We ran optPBE-vdW on tetragonal Sc4Ru [I4/m, No. 87] and found that its density of states within about 0.2 eV of the Fermi level is 1.149 states/eV per atom.
We ran MACE-MPA-0 (machine-learned potential) on In2TeMoO8 [Cmmm] and found that its bulk modulus is 158 GPa.